Simulation summary

Pd2Zn7Zr3 (C2/m, monoclinic), v(Zr)^0 center (15-fold site), supercell of 36 atoms by r2SCAN meta-GGA → density of states within about 0.4 eV of the Fermi energy 0.668 states/eV per atom
Ba3In4Ir4 (I-42m, tetragonal), N(i)^0 center, supercell of 33 atoms by HSE06 hybrid DFT → density of states within about 0.4 eV of the Fermi energy 0.520 states/eV per atom